We ran HSE on neutral Te on the Se site (Te$_{\mathrm{Se}}$) in K$_2$PbSeTe (space group P2$_1$/m) (40-atom cell, from the pure elements) (remark: doubtful: it includes the strain energy of another functional's geometry) and found that its E$_{form}$ is 0.45 eV.